Computed values

With r²SCAN, we obtain for tungsten diarsenide (space group C2/m) (+2.4% (001) biaxial strain, out-of-plane dimension fixed) a calculated band-gap energy of 0.00 eV.